First-principles data

r²SCAN gives AlN (hexagonal, P63mc) with 2.78% Si occupancy on the Al site (1.3×10²¹ cm⁻³) (periodic array of neutral dopants, at the undoped r2SCAN lattice, a competing form, site symmetry 3m) (remark: not checked against measurements) an energy relative to the preferred form with site symmetry m of 0.15 eV, an avg. NN bond length at the Si atom of 1.783 Å, a shortest bond length around Si of 1.782 Å, a maximum nearest-neighbour distance of Si of 1.785 Å and a Si displacement from the substitutional site of 0.01 Å.
r²SCAN predicts that AlN (hexagonal, P63mc) with 2.78% Se occupancy on the N site (1.3×10²¹ cm⁻³) (periodic array of neutral dopants, at the undoped r2SCAN lattice, a competing form, site symmetry 3m) (remark: not checked against measurements) has an energy relative to the preferred form with site symmetry m of 0.52 eV, an avg. NN bond length at the Se atom of 2.299 Å, a shortest bond length around Se of 2.290 Å, a maximum nearest-neighbour distance of Se of 2.327 Å, a Se displacement from the substitutional site of 0.03 Å and a total spin moment per impurity of 0.94 Bohr magnetons.